1. rutile SnO2, aluminum atom occupying a tin lattice site next to a niobium atom occupying a tin lattice site, charge +1, spin 1/2, about Cs symmetry, nucleus: Al with 6 O at 1.90 to 2.17 Å, part of the defect, 2.03 Å from the atom with the most spin: r2SCAN on HSE06 geometries quadrupole coupling eQVzz/h of ²⁷Al 5.13 MHz, net spin on the atom (in its Voronoi cell) -0.009 electrons
2. α-cristobalite SiO2(101) with 4.9 single silanols per nm², band of the bend of OH bonded to Si (the highest in wavenumber of 3 such; one mode per cell) at the reacting site before the step Zr-O-H* + HfCl4 → Zr-O-HfCl3* + HCl (earlier: ZrCl4 binds at O-H and loses Cl as HCl, then H2O replaces the grafted group's Cl with OH, releasing HCl (three times)), 1.6 nm² cell: DFT (PBEsol) (remark: not checked against measurements; rough, from few k-points) infrared intensity (per cell, summed over both in-plane directions) 44 km/mol
3. adsorbate-free W(110), Cu atom (in C5H7CuO2; bonded to 2 O, and to 2 W of the surface) of the adsorbed product of the step Cu(acac)2 → Cu(acac)* + acac*, adsorbed at a surface density of 0.88 × 10¹⁴ per cm²: RPBE ΔSCF on r2SCAN+rVV10 geometries (remark: not checked against measurements; the product may have lower forms; less sure for a transition metal in a compound) core-level Cu 2p3/2 binding-energy shift (relative to Cu bonded to 2 O and 2 C in gaseous Cu(hfac)(vtms), after adding the adsorbate-free surface's work function) -2.39 eV
4. zinc blende InP (F-43m), indium self-interstitial, ground-state structure at each charge state q: DD-r2SCAN transition level above valence band (+3/+2) 0.62 eV, pressure coefficient of the transition level's height above the valence band (+3/+2) -12 meV/GPa, pressure coefficient of the transition level's depth below the conduction band (+3/+2) 99 meV/GPa